HfCo6Si6 (space group P6/mmm), (10-11) surface, 3.7 Å film
functional: r2SCAN meta-GGA
surface formation energy: 2.10 J/m²

CoAu3Al6 (space group P3m1), (11-20) surface, 4.2 Å film
functional: HSE06 hybrid DFT
remark: doubtful: it includes the strain energy of another functional's geometry
surface formation energy: 1.20 J/m²

Hf3Pd2In3 (space group P-62m, hexagonal), (10-10) facet, film thickness 6.4 Å
functional: r2SCAN meta-GGA
surface formation energy: 1.77 J/m²

YC (space group C2/m), (010) surface, 5.2 Å film
functional: r2SCAN meta-GGA
surface formation energy: 1.45 J/m²

NiPtO3 (space group R-3, rhombohedral), (11-20) facet, film thickness 10.3 Å
functional: AM05
remark: not the ground state; doubtful: it includes the strain energy of another functional's geometry
surface formation energy: 1.51 J/m²

MgCuZn2Se4 (space group I-42m, tetragonal), (100) facet, film thickness 14.0 Å
functional: HSE06 hybrid DFT
remark: doubtful: it includes the strain energy of another functional's geometry
surface formation energy: 0.26 J/m²

FePTe (space group P21/c, monoclinic), (001) facet, film thickness 8.2 Å
functional: MACE-MPA-0 (machine-learned potential)
surface formation energy: 0.80 J/m²

SrZnBiSb (space group I4/mmm, tetragonal), (100) facet, film thickness 11.2 Å
functional: r2SCAN meta-GGA
remark: doubtful: the cell's symmetry or starting geometry may have kept it from a lower structure
surface formation energy: 0.61 J/m²

Cu2HgSiS3Se (space group Cm, monoclinic), (010) facet, film thickness 11.6 Å
functional: HSE06 hybrid DFT
surface formation energy: 0.39 J/m²

Sc6Au5Ag (space group Cmmm), (010) surface, 21.5 Å film
functional: HSEsol
remark: doubtful: it includes the strain energy of another functional's geometry
surface formation energy: 1.33 J/m²

MnNiF6 (space group R-3, rhombohedral), (11-20) facet, film thickness 4.9 Å
functional: r2SCAN meta-GGA
surface formation energy: 1.09 J/m²

Fe2Pt2Ni3 (space group C2/m, monoclinic), (100) facet, film thickness 4.1 Å
functional: BEEF-vdW
remark: doubtful: it includes the strain energy of another functional's geometry
surface formation energy: 2.13 J/m²

IrNi5 (space group Cm, monoclinic), (010) facet, film thickness 7.6 Å
functional: GGA-PBEsol
surface formation energy: 2.75 J/m²

Mn4AuC2As (space group P-6m2, hexagonal), (11-20) facet, film thickness 4.4 Å
functional: MACE-MPA-0 (machine-learned potential)
surface formation energy: 1.59 J/m²

KIrS2 (space group R-3m), (11-20) surface, 9.3 Å film
functional: r2SCAN meta-GGA
surface formation energy: 0.96 J/m²

Zr4GaSi (space group P4/mcc, tetragonal), (101) facet, film thickness 8.3 Å
functional: vdW-DF3-opt2
remark: doubtful: it includes the strain energy of another functional's geometry
surface formation energy: 2.06 J/m²